Computed values

Crystal & Space group & System & Theory & Remark & Result \\
\hline
intermetallic Nb$_2$V$_3$Tl & Amm2 & - & PET-OMat-S (machine-learned potential) & - & bulk modulus 148 GPa \\
La2NiPtO6 & P21/c & - & hybrid DFT (HSE06) & - & net magnetic moment 0.20 μB per atom \\
zirconium titanium nitride ZrTi$_2$N$_4$ & Cmcm & Sb$_\text{Ti}$ center, with 25% antimony & DFT (r2SCAN) & - & density of states within about 0.4 eV of the Fermi level 0.130 states/eV per atom \\
Sc3ZnAl3Ge2 & P-62m & (10-10) surface, 11.7 Å film & DFT (r2SCAN) & - & surface energy 1.20 J/m² \\
intermetallic FrPbBi & Imm2 & (010) surface plane, film 7.2 angstroms in thickness & optPBE-vdW & - & surface energy 0.24 J/m² \\
Al$_6$As$_5$Sb & R3 & neutral Sb$_\text{As}$ center (site 2 of 3), 48-atom supercell, referenced to the pure elements & DFT (r2SCAN) & - & formation energy 0.85 eV \\
intermetallic WNi$_7$ & P$\bar{6}$m2 & - & DFT (r2SCAN) & doubtful: the average over energy may be far from the value at the Fermi level itself, and can even change the other way & density of states within about 0.4 eV of the Fermi level 1.221 states/eV per atom \\
Hf$_2$Zr$_3$C$_2$N$_3$ & I4/mmm & - & DFT (PBEsol) & without LO-TO splitting & highest zone-center phonon frequency 590 cm⁻¹ \\
Hf$_2$SnS$_5$Se & - & Zr$_\text{Hf}$ center (next to 6 S) in a sheet, 1 of 6 replaced & DFT (r2SCAN) & - & ionization potential 6.61 eV \\
magnesium beryllium selenide MgBe$_2$Se$_3$ & Cc & (010) surface plane, film 5.8 angstroms in thickness & DFT (PBEsol) & - & surface energy 0.56 J/m² \\
K3F2Br & Immm & - & hybrid DFT (HSE06) & - & lattice constant a 4.344 Å; lattice constant b 5.283 Å; lattice constant c 13.55 Å \\
Ca$_4$H$_2$F$_2$Br$_3$Cl & Fmm2 & - & rVV10 & - & mean electron effective mass 0.61 electron masses \\
calcium zinc germanide Ca$_3$Zn$_2$Ge$_4$ & C2/m & (010) surface plane, film 6.3 angstroms in thickness & DFT (PBEsol) & - & calculated band gap 0.00 eV \\
rock-salt HfC & - & - & DFT (r2SCAN) & - & density of states within about 0.4 eV of the Fermi level 0.126 states/eV per atom \\
intermetallic SrMg$_2$AuGa & I4mm & (100) surface plane, film 6.6 angstroms in thickness & DFT (PBEsol) & - & calculated band gap 0.00 eV \\
intermetallic V$_3$Cr$_2$Ru & P4/mmm & (101) surface plane, film 5.5 angstroms in thickness & PET-OMat-S (machine-learned potential) & - & surface energy 3.05 J/m² \\
intermetallic MoPtPdNi & P4mm & - & DFT (PBEsol) & - & lattice constant a 2.716 Å; lattice constant c 7.452 Å \\
intermetallic Ni$_3$AgSn$_3$ & Cm & (010) surface plane, film 6.1 angstroms in thickness & PET-OMat-S (machine-learned potential) & - & surface energy 0.92 J/m² \\
InGa$_5$P$_4$As$_2$ & C222 & Si$_\text{Ga}$ center (site 1 of 3), 1 of 10 replaced & hybrid DFT (HSE06) & doubtful: it includes the strain energy of another functional's geometry & substitution energy 1.83 eV \\
BaMg8Al4 & I4/mmm & Cd substituting for Mg (10-fold site), 1 in 32 & MS-PBEl & doubtful: it includes the strain energy of another functional's geometry & substitution energy -0.25 eV \\
cesium indium chromium iodide Cs$_2$InCrI$_6$ & Fm$\bar{3}$m & neutral V$_\text{Cs}$ center, 40-atom simulation cell & PBEsol+DMFT & not the ground state & largest lasting moment of a d shell in the paramagnet 3.957 μB; largest instantaneous moment of a d shell 4.092 μB \\
iron silicide Fe$_{11}$Si$_5$ & Pm$\bar{3}$m & Ge$_\text{Fe}$ center (next to 8 Fe), 1 of 22 replaced & DFT (r2SCAN) & - & density of states within about 0.4 eV of the Fermi level 0.569 states/eV per atom; spin polarisation near the Fermi level 27.39 %; net spin moment of the cell 20.88 μB; largest spin moment on one atom 2.868 μB \\
InPbClI$_2$ & Cmcm & two-dimensional crystal, 1L & DFT (LDA) & - & hole mass (harmonic mean over directions) 0.633 m_e \\
CuZn$_2$P$_2$O$_8$ & P$\bar{1}$ & (001) surface plane, film 6.1 angstroms in thickness & PBEsol+SOC & doubtful: it includes the strain energy of another functional's geometry & surface energy 0.28 J/m² \\